Simulation summary

With r2SCAN+rVV10, we obtain for rhombohedral MgSn4Te5 (space group R-3m, no. 166) an electrons per atom (filled shells, Sn 5s) of 1.9, a band centre from the Fermi level (filled shells, Sn 5s) of -6.80 eV, an electrons per atom (filled shells, Sn 5p) of 1.9, an electrons per atom (filled shells, Te 5s) of 1.8, a band centre from the Fermi level (filled shells, Te 5s) of -11.97 eV and an electrons per atom (filled shells, Te 5p) of 4.5.